DFT results

According to r²SCAN, FrAgS (Cmcm) has a density of 5.185 g/cm³, a mean distance to the nearest neighbour of 2.768 Å, a lattice constant a of 5.286 Å, a lattice constant b of 15.80 Å, a lattice constant c of 5.566 Å and a mean distance from the Ag site to its 2 nearest neighbours of 2.374 Å.